Simulation summary

## bilayer of BiTeBr (Te-Bi-Br from the bottom) on BiTeBr (Br-Bi-Te from the bottom) in AcB CaB stacking, atomic planes listed from the bottom, A/B/C for anions and a/b/c for cations
HSE06 on r²SCAN+rVV10 geometries results
remark: not checked against measurements
interlayer electrostatic potential difference (top minus bottom, averaged over each layer's atoms): -36.1 mV

## bilayer of PtSSe (S-Pt-Se from the bottom) on PtSSe (Se-Pt-S from the bottom) in AcB CaB stacking, atomic planes listed from the bottom, A/B/C for anions and a/b/c for cations
rev-vdW-DF2 with spin-orbit coupling results
remark: not checked against measurements
interlayer electrostatic potential difference (top minus bottom, averaged over each layer's atoms): -92.0 mV